Computed values

- OH-terminated amorphous SiO2 (4.1 OH nm⁻²), O atom (in a molecule with no bond to the surface; bonded to H and C; donating an H bond to O) of intact adsorbed HCOOH, surface coverage 0.69 nm⁻²: HSE06 ΔSCF on r2SCAN+rVV10 geometries (remark: not checked against measurements; one small patch, and a learned potential made the glass; the surface is metastable, as it has a lower form) core-level O 1s binding-energy shift (relative to O bonded to H and C in gaseous HCOOH) -0.68 eV
- Ti3AlC(001)/a-HfO2/Ti3AlC(001) stack, O atom (bonded to 2 Hf at 2.00 to 2.03 Å and 1 Ti at 2.00 Å; 2.8 Å from the defect's centre; 2.0 Å into the amorphous HfO2 from the electrode's outer plane) at an O vacancy (1.8 Å into the amorphous HfO2 from the electrode's outer plane) in a stack: r2SCAN ΔSCF (remark: atoms' shifts narrowly missed their lab check; one small model of the interface; the stack's own moments are left out) core-level O 1s binding-energy shift (relative to the same atom without the defect) -0.02 eV